Relaxed structures from a DFT study of these cases:
- P on Si's site with added H near the interface of Si2N2O on Si(001)
- P on Si's site near the interface of Si2N2O on Si(001)

They can include metastable forms and reference structures, such as a clean host or a free molecule. Learned potentials proposed many of the starting structures, and made any amorphous part.

A periodic cell (H9N50O25PSi160, charge +2), relaxed in HSE06:
245
Lattice="11.5491 0 0 0 11.5491 0 -0.0578 0.2343 28.0609" pbc="T T T"
O 7.326 7.492 0.097
N 11.367 0.221 0.171
N 3.553 3.262 0.357
Si 9.546 3.936 0.748
Si 6.574 11.491 0.696
Si 1.426 0.279 0.896
Si 5.862 7.619 0.858
Si 1.37 7.692 0.892
Si 9.747 0.098 1.003
Si 5.13 3.676 0.96
Si 10.49 7.793 1.012
Si 2.135 3.966 1.15
Si 1.917 9.748 2.027
Si 5.859 1.798 2.137
Si 9.642 5.872 2.118
Si 5.97 9.634 2.094
Si 5.593 5.705 2.206
Si 9.579 2.065 2.258
Si 9.784 9.669 2.264
Si 1.717 2.035 2.417
Si 1.945 5.935 2.371
Si 3.913 9.744 3.378
Si 3.845 1.903 3.5
Si 7.656 5.81 3.464
Si 7.675 1.986 3.605
Si 11.5 5.758 3.616
Si 7.802 9.607 3.568
Si 0.122 9.723 3.621
Si 3.84 5.92 3.708
Si 11.405 2.028 3.752
Si 3.859 3.871 4.877
Si 7.696 3.933 4.91
Si 7.705 7.701 4.925
Si 0.009 7.75 4.931
Si 3.884 7.892 4.922
Si 3.851 11.578 4.892
Si 7.727 11.57 4.913
Si -0.006 0.057 5.016
Si 11.506 3.932 5.062
Si 1.952 0.064 6.303
Si 1.958 3.89 6.278
Si 5.766 3.93 6.259
Si 9.567 3.929 6.346
Si 9.627 7.742 6.315
Si 1.948 7.782 6.283
Si 5.787 7.795 6.305
Si 5.783 11.6 6.259
Si 9.606 11.584 6.338
Si 5.782 2.002 7.612
Si 1.965 5.822 7.616
Si 5.758 5.836 7.645
Si 1.947 1.993 7.653
Si 9.602 1.987 7.67
Si 9.61 5.827 7.706
Si 1.923 9.694 7.666
Si 5.783 9.714 7.667
Si 9.601 9.675 7.702
Si 0.007 2.005 8.992
Si 3.868 2.022 8.996
Si 7.675 2.004 9.019
Si 0.042 5.796 8.989
Si 3.844 5.82 9.02
Si 7.667 5.828 9.042
Si 0.01 9.693 9.035
Si 3.853 9.709 9.028
Si 7.671 9.714 9.063
Si 0.029 7.717 10.325
Si 3.847 7.751 10.345
Si 0.01 0.111 10.364
Si 3.854 0.128 10.365
Si 7.667 0.119 10.41
Si 0.021 3.893 10.406
Si 3.834 3.905 10.418
Si 7.678 3.893 10.429
Si 7.677 7.761 10.371
Si 1.945 0.166 11.733
Si 5.749 7.728 11.71
Si 9.648 7.72 11.65
Si 1.933 7.761 11.701
Si 9.63 11.64 11.7
Si 5.726 0.135 11.786
Si 1.926 3.909 11.832
Si 5.733 3.901 11.809
Si 9.638 3.9 11.763
Si 9.679 9.661 12.94
Si 1.9 9.747 12.957
Si 5.722 9.682 12.981
Si 9.65 1.962 13.123
Si 5.781 5.83 13.133
Si 1.923 5.881 13.132
Si 9.608 5.854 13.08
Si 1.895 2.002 13.284
Si 5.725 2.033 13.282
Si 7.715 9.569 14.159
Si 3.782 9.737 14.301
Si 0.023 9.817 14.327
Si 11.516 5.971 14.437
Si 7.766 1.966 14.541
Si 7.713 5.775 14.491
Si 3.865 5.872 14.496
P 3.784 2.041 14.747
Si 11.47 1.979 14.664
Si 7.725 11.387 15.552
Si 7.657 7.793 15.678
Si 3.788 7.874 15.729
Si 0.009 7.986 15.715
Si -0.025 4.079 15.799
Si 7.922 3.893 15.945
Si 3.811 11.481 15.88
Si 11.45 11.496 15.994
Si 3.937 4.155 16.141
H 1.334 4.039 16.419
Si 5.897 10.78 16.824
Si 9.567 8.234 16.928
Si 5.725 8.299 16.949
Si 1.886 7.92 17.131
Si 5.986 3.658 17.221
Si 9.362 11.134 17.197
Si 1.867 11.186 17.306
Si 9.828 4.402 17.389
O 9.212 1.03 18.01
N 1.936 9.526 18.018
N 1.726 6.398 18.097
N 9.094 9.595 18.064
Si 2.8 4.99 18.22
N 5.977 2.223 18.325
O 5.489 7.416 18.329
H 10.116 3.347 18.385
Si 9.768 6.593 18.486
N 6.246 4.727 18.61
Si 6.127 0.504 18.712
N 2.093 0.727 18.663
O 2.121 3.549 18.712
N 8.263 7.144 19.135
Si 5.49 6.109 19.291
Si 8.778 1.512 19.488
N 3.873 5.557 19.534
Si 8.307 8.849 19.489
N 4.859 11.083 19.503
Si 1.95 2.211 19.622
Si 6.506 3.325 19.554
Si 1.077 6.632 19.718
N 10.993 7.09 19.666
Si 1.624 9.47 19.715
Si 3.337 0.174 19.787
N 7.444 0.502 19.879
N 8.126 3.052 19.979
H 7.938 6.668 19.97
O 6.834 9.379 19.957
O 0.051 9.708 20.038
O 10.063 1.238 20.439
N 2.033 7.951 20.378
N 3.388 1.703 20.488
N 1.379 5.328 20.713
Si 10.83 8.45 20.742
Si 5.5 9.975 20.71
N 2.533 10.541 20.699
O 6.12 6.438 20.793
N 0.795 2.557 20.931
O 5.626 3.272 20.92
Si 3.082 5.459 21.045
N 9.219 8.843 20.954
N 4.701 8.602 21.424
Si 4.213 2.738 21.491
Si 7.434 0.361 21.586
Si 10.818 2.126 21.57
Si 8.374 3.293 21.684
O 9.985 3.53 21.765
N 3.097 3.929 21.757
Si 1.349 3.973 21.761
Si 3.053 8.122 21.789
N 5.923 11.185 21.926
Si 5.855 7.437 22.088
H 7.652 4.464 22.16
O 11.483 8.211 22.209
N 3.156 6.528 22.375
Si 2.344 10.703 22.37
N 8.609 10.996 22.379
N 7.953 1.796 22.496
Si 8.64 9.305 22.49
N 7.137 8.453 22.723
O 1.018 11.463 22.816
N 2.51 9.164 23.024
O 3.515 11.571 23.03
N 4.868 2.102 23.083
Si 5.063 0.27 23.205
N 10.692 1.458 23.189
H 5.786 2.541 23.222
Si 9.08 0.753 23.41
N 0.781 4.316 23.358
N 5.391 6.375 23.457
H 6.823 8.634 23.676
Si 11.05 8.085 23.765
Si 0.744 1.125 23.869
N 2.083 2.223 23.925
Si 3.775 5.973 23.916
O 7.931 6.068 23.88
N 9.695 9.153 23.919
N 10.485 6.514 23.96
Si 3.698 2.61 24.338
Si 11.256 5.091 24.338
N 3.455 4.33 24.423
Si 6.516 5.995 24.632
Si 1.801 3.837 24.736
Si 2.129 9.306 24.687
H 6.577 11.103 24.721
N 5.652 11.528 24.737
Si 9.178 5.952 24.855
N 0.808 8.165 24.887
H 1.632 10.633 24.889
N 8.512 11.611 24.941
N 9.853 4.365 25.019
O 6.546 4.511 25.279
N 3.203 6.835 25.306
Si 9.207 10.068 25.298
O 0.556 0.724 25.425
N 0.829 5.347 25.709
O 6.427 7.176 25.75
Si 1.524 6.91 25.818
O 3.333 9.327 25.823
N 4.127 2.002 25.898
Si 5.494 1.014 26.09
O 8.079 9.226 26.121
N 6.906 2.015 26.198
O 8.889 6.706 26.258
O 10.42 10.518 26.279
Si 8.298 1.031 26.43
N 9.831 1.772 26.354
N 1.673 3.165 26.361
Si 9.784 3.468 26.465
Si 11.003 0.494 26.555
Si 6.914 3.678 26.649
Si 7.682 7.742 26.61
Si 3.519 7.928 26.637
Si 2.971 2.366 27.157
Si 0.857 4.358 27.272
N 8.412 3.925 27.398
N 1.974 7.523 27.37
O 5.502 11.688 27.455
O 5.815 4.258 27.631
N 10.821 4.052 27.685
O 4.677 7.973 27.726
H 10.015 8.157 27.665
O 2.461 0.943 27.79
N 8.177 0.307 28.033

A periodic cell (H9N50O25PSi160, charge +1, net moment 1 μB), relaxed in HSE06:
245
Lattice="11.5491 0 0 0 11.5491 0 -0.0578 0.2343 28.0609" pbc="T T T"
O 7.326 7.498 0.097
N 11.365 0.224 0.168
N 3.55 3.26 0.355
Si 9.543 3.934 0.748
Si 6.571 11.49 0.689
Si 1.425 0.279 0.891
Si 5.861 7.621 0.859
Si 1.367 7.693 0.899
Si 9.744 0.096 0.998
Si 5.127 3.674 0.956
Si 10.488 7.788 1.013
Si 2.133 3.963 1.149
Si 1.915 9.747 2.026
Si 5.856 1.793 2.131
Si 9.641 5.865 2.117
Si 5.969 9.633 2.092
Si 5.592 5.699 2.2
Si 9.577 2.059 2.255
Si 9.781 9.664 2.259
Si 1.716 2.03 2.414
Si 1.947 5.929 2.368
Si 3.912 9.735 3.376
Si 3.845 1.89 3.497
Si 7.653 5.794 3.457
Si 7.673 1.973 3.6
Si 11.502 5.74 3.607
Si 7.801 9.596 3.563
Si 0.119 9.712 3.617
Si 11.404 2.013 3.748
Si 3.841 5.906 3.705
Si 3.86 3.856 4.875
Si 7.695 3.918 4.905
Si 0.011 7.731 4.918
Si 7.703 7.683 4.914
Si 3.885 7.877 4.917
Si 3.851 11.565 4.891
Si 7.726 11.556 4.91
Si -0.007 0.042 5.013
Si 11.507 3.916 5.057
Si 1.957 3.869 6.275
Si 5.767 3.91 6.256
Si 9.567 3.907 6.338
Si 9.629 7.71 6.295
Si 1.946 7.759 6.274
Si 5.788 7.772 6.297
Si 1.951 11.592 6.301
Si 5.784 11.58 6.257
Si 9.605 11.562 6.334
Si 5.784 1.98 7.61
Si 1.965 5.801 7.613
Si 5.759 5.815 7.642
Si 1.947 1.972 7.651
Si 9.602 1.967 7.663
Si 9.611 5.803 7.698
Si 9.604 9.635 7.676
Si 1.92 9.667 7.656
Si 5.785 9.687 7.659
Si 0.004 1.979 8.988
Si 3.869 1.995 8.993
Si 7.68 1.977 9.014
Si 0.04 5.766 8.986
Si 3.844 5.792 9.016
Si 7.671 5.798 9.037
Si 0.002 9.654 9.017
Si 3.852 9.673 9.015
Si 7.684 9.667 9.039
Si 3.857 0.087 10.345
Si 0.026 7.686 10.322
Si 3.844 7.721 10.343
Si 0.001 11.617 10.339
Si 0.027 3.865 10.408
Si 3.837 3.878 10.415
Si 7.677 3.867 10.429
Si 7.674 7.726 10.371
Si 7.688 11.616 10.372
Si 1.931 0.117 11.694
Si 1.928 7.718 11.702
Si 5.744 7.676 11.714
Si 9.647 7.693 11.653
Si 5.759 11.616 11.726
Si 9.632 11.616 11.691
Si 1.931 3.866 11.834
Si 5.736 3.85 11.809
Si 9.64 3.877 11.763
Si 9.678 9.64 12.938
Si 1.901 9.711 12.943
Si 5.718 9.64 12.968
Si 9.655 1.939 13.124
Si 1.939 5.841 13.14
Si 5.759 5.782 13.148
Si 9.61 5.83 13.09
Si 1.936 1.926 13.242
Si 5.725 1.925 13.209
Si 7.71 9.548 14.156
Si 3.778 9.692 14.296
Si 0.027 9.802 14.321
Si -0.024 5.949 14.442
Si 7.746 1.945 14.516
Si 3.857 5.839 14.541
Si 7.701 5.754 14.49
P 3.839 1.937 14.605
Si 11.501 1.962 14.636
Si 7.722 11.374 15.544
Si 7.649 7.775 15.678
Si 3.784 7.852 15.724
Si 0.012 7.978 15.717
Si 11.506 4.055 15.803
Si 3.818 11.467 15.804
Si 7.851 3.872 15.945
Si 11.459 11.492 15.983
Si 3.84 4.232 16.258
H 1.285 4.013 16.479
Si 5.882 10.785 16.808
Si 9.563 8.229 16.922
Si 5.717 8.299 16.948
Si 1.889 7.945 17.14
Si 5.896 3.699 17.233
Si 9.365 11.131 17.183
Si 1.892 11.213 17.282
Si 9.78 4.392 17.364
O 9.216 1.025 18.003
N 1.944 9.556 18.021
N 1.721 6.452 18.132
N 9.092 9.595 18.059
Si 2.846 5.084 18.24
N 5.958 2.242 18.337
H 10.086 3.35 18.372
O 5.5 7.449 18.352
Si 9.761 6.592 18.483
N 2.113 0.768 18.642
N 6.239 4.749 18.636
Si 6.116 0.524 18.699
O 2.158 3.627 18.76
N 8.261 7.152 19.136
Si 5.497 6.14 19.311
Si 8.778 1.519 19.475
Si 8.3 8.856 19.482
N 4.853 11.099 19.502
Si 1.972 2.258 19.604
Si 6.506 3.34 19.552
N 3.879 5.632 19.596
Si 1.068 6.661 19.737
N 10.979 7.098 19.679
Si 1.617 9.497 19.714
Si 3.334 0.205 19.778
N 7.442 0.511 19.869
N 8.127 3.057 19.975
H 7.939 6.677 19.973
O 6.832 9.392 19.964
O 0.04 9.724 20.033
O 10.061 1.25 20.435
N 2.018 7.986 20.402
N 3.391 1.728 20.492
N 1.372 5.367 20.749
Si 10.821 8.466 20.738
Si 5.494 9.992 20.703
N 2.519 10.578 20.696
O 6.147 6.471 20.811
N 0.799 2.578 20.924
O 5.636 3.292 20.932
N 9.209 8.855 20.955
Si 3.075 5.493 21.08
N 4.696 8.624 21.435
Si 4.216 2.766 21.487
Si 7.433 0.375 21.575
Si 10.822 2.142 21.558
Si 8.375 3.304 21.674
O 9.987 3.544 21.762
Si 1.347 3.991 21.759
N 3.097 3.952 21.773
Si 3.045 8.147 21.803
N 5.923 11.203 21.921
Si 5.856 7.462 22.096
H 7.66 4.477 22.153
O 11.474 8.235 22.21
N 3.137 6.56 22.411
Si 2.344 10.732 22.366
N 8.607 11.011 22.377
N 7.952 1.81 22.493
Si 8.635 9.321 22.488
N 7.132 8.478 22.739
O 1.016 11.477 22.826
N 2.508 9.198 23.033
O 3.514 11.598 23.032
N 4.87 2.123 23.083
Si 5.064 0.292 23.196
N 10.69 1.476 23.183
H 5.787 2.562 23.22
Si 9.079 0.769 23.401
N 0.779 4.323 23.366
N 5.387 6.391 23.464
H 6.805 8.684 23.682
Si 11.049 8.1 23.763
Si 0.739 1.145 23.866
N 2.084 2.236 23.929
Si 3.773 5.991 23.93
O 7.931 6.082 23.879
N 9.692 9.166 23.921
N 10.487 6.527 23.962
Si 3.7 2.624 24.335
Si 11.257 5.103 24.341
N 3.456 4.344 24.435
Si 6.516 6.007 24.631
Si 1.802 3.846 24.736
Si 2.122 9.329 24.692
H 6.587 11.132 24.702
N 5.655 11.541 24.728
Si 9.178 5.966 24.852
N 0.808 8.176 24.887
H 1.614 10.649 24.914
N 8.511 11.624 24.937
N 9.851 4.378 25.02
O 6.55 4.522 25.278
N 3.204 6.845 25.324
Si 9.204 10.079 25.295
O 0.548 0.746 25.424
N 0.826 5.361 25.717
Si 1.522 6.923 25.822
O 6.428 7.184 25.755
O 3.328 9.341 25.83
N 4.125 2.008 25.896
Si 5.492 1.02 26.083
O 8.079 9.238 26.126
N 6.903 2.022 26.198
O 8.89 6.718 26.257
O 10.418 10.529 26.277
Si 8.294 1.038 26.426
N 9.826 1.782 26.357
N 1.669 3.173 26.362
Si 9.78 3.478 26.463
Si 10.999 0.505 26.553
Si 6.912 3.686 26.646
Si 7.683 7.752 26.61
Si 3.513 7.944 26.645
Si 2.967 2.369 27.151
Si 0.854 4.365 27.272
N 8.408 3.933 27.398
N 1.968 7.539 27.376
O 5.502 11.688 27.446
O 5.808 4.261 27.626
N 10.818 4.057 27.685
O 4.674 7.986 27.731
H 10.022 8.15 27.663
O 2.457 0.943 27.782
N 8.174 0.308 28.027

A periodic cell (H9N50O25PSi160), relaxed in HSE06:
245
Lattice="11.5491 0 0 0 11.5491 0 -0.0578 0.2343 28.0609" pbc="T T T"
O 7.326 7.502 0.096
N 11.365 0.224 0.165
N 3.55 3.256 0.352
Si 9.543 3.931 0.749
Si 6.569 11.489 0.684
Si 1.425 0.277 0.886
Si 5.861 7.621 0.859
Si 1.367 7.693 0.902
Si 9.744 0.093 0.995
Si 5.127 3.671 0.954
Si 10.489 7.783 1.013
Si 2.134 3.96 1.147
Si 1.915 9.746 2.025
Si 5.856 1.789 2.128
Si 9.644 5.859 2.117
Si 5.969 9.632 2.091
Si 5.593 5.694 2.196
Si 9.578 2.054 2.254
Si 9.781 9.66 2.255
Si 1.718 2.026 2.411
Si 1.951 5.924 2.365
Si 3.912 9.728 3.376
Si 3.846 1.882 3.497
Si 7.654 5.784 3.453
Si 7.673 1.963 3.599
Si 11.507 5.727 3.601
Si 7.802 9.588 3.561
Si 0.119 9.704 3.614
Si 11.406 2.002 3.746
Si 3.844 5.897 3.704
Si 3.862 3.847 4.875
Si 7.696 3.908 4.903
Si 0.017 7.717 4.908
Si 7.705 7.671 4.908
Si 3.887 7.867 4.915
Si 7.728 11.546 4.909
Si 3.853 11.555 4.892
Si -0.005 11.581 5.013
Si 11.51 3.905 5.054
Si 1.959 3.856 6.276
Si 5.77 3.897 6.257
Si 9.57 3.893 6.335
Si 1.948 7.744 6.27
Si 9.636 7.688 6.281
Si 5.792 7.758 6.294
Si 9.607 11.546 6.334
Si 1.952 11.58 6.302
Si 5.787 11.567 6.258
Si 5.787 1.967 7.612
Si 1.967 5.788 7.613
Si 5.762 5.803 7.643
Si 1.95 1.959 7.652
Si 9.606 1.953 7.661
Si 9.616 5.789 7.696
Si 1.922 9.65 7.654
Si 9.613 9.607 7.658
Si 5.79 9.669 7.657
Si 0.006 1.964 8.989
Si 3.873 1.98 8.995
Si 7.686 1.96 9.013
Si 0.042 5.749 8.989
Si 3.847 5.776 9.018
Si 7.677 5.78 9.037
Si 0.001 9.63 9.011
Si 7.701 9.633 9.021
Si 3.854 9.652 9.011
Si 0.03 7.668 10.329
Si 3.844 7.704 10.347
Si 0.001 11.593 10.33
Si 3.861 11.613 10.338
Si 7.71 11.578 10.342
Si 0.034 3.849 10.413
Si 3.842 3.864 10.419
Si 7.681 3.852 10.431
Si 7.674 7.705 10.376
Si 5.742 7.645 11.721
Si 1.932 7.688 11.713
Si 9.649 7.676 11.658
Si 1.928 11.642 11.68
Si 5.788 11.57 11.682
Si 9.635 11.602 11.688
Si 5.742 3.828 11.811
Si 1.937 3.851 11.841
Si 9.645 3.865 11.766
Si 9.677 9.627 12.939
Si 1.905 9.693 12.938
Si 5.714 9.618 12.962
Si 5.743 1.859 13.148
Si 9.658 1.927 13.128
Si 9.617 5.816 13.102
Si 1.955 1.892 13.219
Si 1.974 5.816 13.165
Si 5.742 5.758 13.169
Si 7.706 9.536 14.156
Si 3.775 9.668 14.301
Si 0.03 9.792 14.318
Si -0.009 5.931 14.449
P 3.882 1.883 14.508
Si 7.734 1.936 14.506
Si 7.697 5.738 14.491
Si 11.517 1.959 14.626
Si 3.874 5.778 14.611
Si 7.719 11.369 15.538
Si 3.787 7.823 15.719
Si 7.644 7.763 15.679
Si 0.016 7.971 15.717
Si 11.475 4.042 15.818
Si 3.825 11.468 15.768
Si 7.779 3.862 15.956
Si 11.465 11.491 15.975
Si 3.706 4.138 16.286
H 1.227 3.981 16.541
Si 5.875 10.785 16.8
Si 9.562 8.225 16.916
Si 5.71 8.297 16.946
Si 1.896 7.955 17.141
Si 5.793 3.732 17.227
Si 9.366 11.129 17.173
Si 9.725 4.385 17.347
Si 1.906 11.232 17.268
O 9.22 1.021 18
N 1.952 9.574 18.019
N 1.723 6.479 18.145
N 9.092 9.595 18.055
Si 2.882 5.128 18.231
N 5.938 2.251 18.342
H 10.054 3.357 18.362
O 5.507 7.476 18.37
Si 9.753 6.589 18.478
N 2.117 0.789 18.636
N 6.224 4.763 18.641
Si 6.104 0.54 18.687
O 2.171 3.676 18.811
N 8.258 7.159 19.136
Si 5.493 6.157 19.316
Si 8.773 1.525 19.463
Si 6.5 3.351 19.537
Si 8.297 8.86 19.476
N 4.847 11.107 19.5
Si 1.98 2.284 19.596
N 3.878 5.675 19.628
Si 1.066 6.672 19.739
N 10.971 7.099 19.681
Si 1.616 9.509 19.708
Si 3.33 0.22 19.773
N 7.438 0.517 19.861
N 8.121 3.062 19.969
H 7.929 6.683 19.969
O 6.833 9.401 19.971
O 0.036 9.731 20.029
O 10.053 1.261 20.434
N 2.01 8.003 20.411
N 3.388 1.738 20.5
Si 10.818 8.47 20.731
Si 5.489 10.001 20.695
N 2.513 10.595 20.694
N 1.361 5.393 20.777
O 6.16 6.488 20.817
N 0.797 2.588 20.927
O 5.639 3.303 20.933
N 9.207 8.863 20.952
Si 3.067 5.511 21.093
N 4.692 8.636 21.441
Si 4.216 2.784 21.479
Si 7.43 0.384 21.564
Si 10.818 2.155 21.551
Si 8.367 3.311 21.663
O 9.979 3.553 21.763
Si 1.344 4.003 21.757
N 3.095 3.966 21.782
Si 3.04 8.159 21.806
N 5.92 11.211 21.917
H 7.654 4.484 22.149
Si 5.856 7.476 22.095
O 11.469 8.243 22.208
N 3.126 6.577 22.429
Si 2.343 10.745 22.361
N 8.602 11.02 22.374
N 7.946 1.817 22.49
Si 8.633 9.329 22.482
N 7.131 8.488 22.745
O 1.013 11.484 22.83
N 2.505 9.214 23.036
O 3.512 11.607 23.037
N 4.871 2.134 23.08
Si 5.063 0.303 23.188
N 10.686 1.485 23.18
H 5.789 2.572 23.214
Si 9.075 0.778 23.392
N 0.776 4.325 23.372
N 5.385 6.399 23.465
H 6.801 8.705 23.684
Si 11.049 8.107 23.759
Si 0.735 1.156 23.861
N 2.085 2.24 23.932
Si 3.771 6.001 23.933
O 7.931 6.09 23.879
N 9.691 9.173 23.918
N 10.488 6.533 23.966
Si 3.701 2.632 24.328
Si 11.258 5.109 24.345
N 3.455 4.351 24.442
Si 6.515 6.014 24.628
Si 1.802 3.848 24.734
Si 2.118 9.34 24.692
H 6.596 11.154 24.69
N 5.657 11.549 24.721
Si 9.178 5.972 24.851
N 0.808 8.182 24.886
H 1.608 10.656 24.926
N 8.51 11.63 24.934
N 9.85 4.385 25.023
O 6.553 4.529 25.278
N 3.204 6.848 25.332
Si 9.203 10.085 25.29
O 0.543 0.757 25.42
N 0.822 5.37 25.724
Si 1.52 6.931 25.823
O 6.427 7.189 25.755
O 3.325 9.348 25.831
N 4.125 2.012 25.892
Si 5.491 1.024 26.077
O 8.08 9.244 26.126
N 6.903 2.027 26.198
O 8.888 6.723 26.257
O 10.415 10.535 26.274
Si 8.293 1.041 26.423
N 9.823 1.787 26.358
N 1.667 3.176 26.362
Si 10.997 0.511 26.549
Si 9.779 3.483 26.463
Si 6.912 3.69 26.644
Si 7.682 7.758 26.609
Si 3.51 7.95 26.647
Si 2.966 2.369 27.146
Si 0.854 4.369 27.272
N 8.407 3.936 27.399
N 1.965 7.547 27.378
O 5.502 11.69 27.439
O 5.806 4.261 27.623
N 10.818 4.057 27.686
O 4.673 7.991 27.732
H 10.027 8.144 27.662
O 2.455 0.943 27.775
N 8.173 0.307 28.023

A periodic cell (H8N50O25PSi160, charge +1), relaxed in r2SCAN:
244
Lattice="11.5491 0 0 0 11.5491 0 -0.0578 0.2343 28.0609" pbc="T T T"
O 7.337 7.488 0.102
N 11.366 0.227 0.172
N 3.544 3.266 0.347
Si 9.528 3.94 0.741
Si 6.564 11.48 0.689
Si 1.427 0.279 0.895
Si 5.127 3.682 0.94
Si 5.87 7.619 0.864
Si 1.373 7.698 0.895
Si 9.741 0.096 1.004
Si 10.491 7.795 0.995
Si 2.126 3.969 1.149
Si 1.923 9.75 2.027
Si 5.854 1.799 2.116
Si 9.639 5.875 2.106
Si 5.972 9.63 2.097
Si 5.594 5.7 2.198
Si 9.573 2.066 2.252
Si 9.783 9.663 2.257
Si 1.715 2.035 2.416
Si 1.946 5.934 2.37
Si 3.917 9.738 3.382
Si 3.847 1.9 3.497
Si 7.656 5.804 3.457
Si 7.668 1.98 3.595
Si 11.498 5.752 3.61
Si 7.805 9.602 3.567
Si 0.122 9.719 3.618
Si 11.401 2.021 3.748
Si 3.844 5.912 3.705
Si 3.862 3.865 4.88
Si 7.697 3.925 4.903
Si 0.012 7.743 4.928
Si 7.707 7.692 4.921
Si 3.89 7.881 4.924
Si 3.857 11.573 4.893
Si 7.728 11.566 4.91
Si -0.006 0.05 5.016
Si 11.505 3.925 5.057
Si 1.955 0.054 6.303
Si 1.958 3.88 6.278
Si 5.772 3.921 6.261
Si 9.567 3.917 6.342
Si 9.629 7.727 6.31
Si 1.951 7.77 6.282
Si 5.795 7.782 6.306
Si 5.79 11.59 6.263
Si 9.605 11.575 6.338
Si 5.792 1.991 7.617
Si 1.969 5.811 7.619
Si 1.951 1.983 7.655
Si 9.606 1.978 7.671
Si 5.767 5.825 7.65
Si 9.614 5.814 7.705
Si 1.927 9.681 7.666
Si 5.796 9.7 7.671
Si 9.602 9.659 7.694
Si 0.01 1.993 8.995
Si 3.875 2.009 8.998
Si 7.685 1.991 9.027
Si 0.044 5.78 8.992
Si 3.851 5.805 9.021
Si 7.677 5.811 9.05
Si 0.007 9.676 9.027
Si 3.863 9.69 9.025
Si 7.686 9.689 9.071
Si 0.027 7.704 10.324
Si 3.856 7.735 10.348
Si 0.009 0.09 10.358
Si 3.866 0.107 10.359
Si 7.69 0.097 10.41
Si 0.031 3.879 10.414
Si 3.844 3.892 10.422
Si 7.691 3.88 10.443
Si 7.69 7.736 10.393
Si 1.946 0.142 11.712
Si 1.933 7.746 11.692
Si 5.753 7.691 11.727
Si 9.665 7.69 11.678
Si 9.645 11.638 11.719
Si 5.749 0.103 11.77
Si 1.938 3.892 11.838
Si 5.743 3.876 11.818
Si 9.652 3.885 11.781
Si 9.686 9.648 12.945
Si 1.901 9.73 12.949
Si 5.725 9.656 12.981
Si 9.647 5.823 13.125
Si 1.924 5.878 13.127
Si 9.687 1.961 13.161
Si 5.78 5.795 13.167
Si 1.914 1.961 13.26
Si 5.741 1.986 13.261
Si 7.719 9.549 14.165
Si 3.78 9.709 14.3
Si 0.03 9.807 14.332
Si 7.775 1.964 14.543
Si 7.729 5.742 14.511
Si 0.014 5.891 14.5
Si 3.844 5.852 14.514
Si -0.018 2.031 14.701
P 3.803 1.986 14.67
Si 7.731 11.379 15.545
Si 7.664 7.77 15.686
Si 3.785 7.855 15.73
Si 0.021 7.965 15.704
Si 3.815 11.474 15.842
Si 0.344 4.058 15.93
Si 7.927 3.872 15.984
Si 11.463 11.511 15.981
Si 3.73 4.176 16.178
Si 5.894 10.78 16.807
Si 9.583 8.22 16.925
Si 5.724 8.296 16.946
Si 1.882 7.937 17.136
Si 5.881 3.658 17.189
Si 9.371 11.13 17.187
Si 1.874 11.205 17.287
Si 9.976 4.371 17.351
O 9.207 1.035 17.991
N 1.937 9.547 18.021
N 1.71 6.44 18.126
N 9.096 9.589 18.065
Si 2.805 5.048 18.22
N 5.936 2.222 18.325
H 10.153 3.358 18.424
O 5.484 7.45 18.353
Si 9.784 6.57 18.478
N 2.1 0.755 18.646
N 6.194 4.738 18.587
Si 6.113 0.508 18.695
O 2.138 3.601 18.76
N 8.268 7.125 19.128
Si 5.474 6.127 19.294
Si 8.77 1.528 19.464
Si 6.485 3.342 19.524
Si 8.3 8.833 19.48
N 4.848 11.082 19.495
Si 1.955 2.236 19.61
N 3.857 5.611 19.574
Si 1.064 6.657 19.737
N 10.982 7.109 19.684
Si 1.612 9.493 19.715
Si 3.333 0.195 19.779
N 7.441 0.507 19.863
N 8.107 3.066 19.959
H 7.952 6.646 19.967
O 6.827 9.369 19.96
O 0.035 9.736 20.037
O 10.05 1.251 20.431
N 2.018 7.981 20.399
N 3.388 1.717 20.492
N 1.359 5.358 20.745
Si 10.819 8.473 20.742
Si 5.488 9.973 20.696
N 2.514 10.574 20.696
O 6.133 6.448 20.796
N 0.791 2.566 20.931
O 5.625 3.3 20.914
N 9.203 8.843 20.958
Si 3.067 5.481 21.071
N 4.691 8.606 21.429
Si 4.213 2.761 21.482
Si 7.427 0.369 21.569
Si 10.808 2.144 21.557
Si 8.356 3.312 21.664
O 9.971 3.548 21.755
N 3.091 3.943 21.77
Si 1.34 3.985 21.756
Si 3.039 8.136 21.806
N 5.918 11.188 21.915
H 7.64 4.483 22.146
Si 5.856 7.446 22.085
O 11.485 8.251 22.212
N 3.122 6.547 22.409
Si 2.335 10.726 22.363
N 8.603 11.008 22.372
N 7.937 1.812 22.486
Si 8.631 9.316 22.489
N 7.129 8.466 22.735
O 0.999 11.461 22.827
N 2.512 9.195 23.036
O 3.504 11.601 23.021
N 4.874 2.116 23.08
Si 5.059 0.279 23.188
N 10.679 1.479 23.185
H 5.793 2.557 23.221
Si 9.066 0.769 23.402
N 0.775 4.314 23.362
N 5.384 6.377 23.453
H 6.808 8.653 23.686
Si 11.053 8.103 23.765
Si 0.73 1.137 23.864
N 2.082 2.221 23.927
Si 3.77 5.981 23.926
O 7.929 6.087 23.873
N 10.489 6.526 23.945
N 9.688 9.161 23.924
Si 3.699 2.615 24.331
Si 11.256 5.101 24.334
N 3.453 4.334 24.436
Si 6.511 5.99 24.621
Si 1.797 3.833 24.734
Si 2.128 9.335 24.696
H 6.541 11.06 24.718
N 5.632 11.518 24.727
Si 9.18 5.968 24.841
N 0.811 8.183 24.893
H 1.634 10.657 24.923
N 8.504 11.617 24.936
N 9.846 4.374 25.009
O 6.543 4.494 25.246
N 3.21 6.837 25.323
Si 9.197 10.074 25.298
O 0.542 0.743 25.425
N 0.817 5.367 25.716
Si 1.525 6.923 25.823
O 6.421 7.156 25.761
O 3.342 9.34 25.828
N 4.12 1.999 25.894
Si 5.481 1.003 26.082
O 8.058 9.234 26.12
N 6.89 2.011 26.197
O 8.899 6.719 26.251
O 10.41 10.523 26.285
Si 8.286 1.032 26.423
N 9.818 1.78 26.358
N 1.657 3.167 26.364
Si 9.77 3.477 26.455
Si 10.995 0.503 26.556
Si 6.898 3.679 26.631
Si 7.679 7.741 26.609
Si 3.526 7.939 26.642
Si 2.962 2.366 27.148
Si 0.845 4.368 27.273
N 8.393 3.936 27.386
N 1.979 7.537 27.377
O 5.494 11.665 27.443
O 5.789 4.276 27.597
H 10.026 8.172 27.645
N 10.806 4.062 27.68
O 4.69 7.992 27.727
O 2.461 0.937 27.781
N 8.17 0.3 28.027
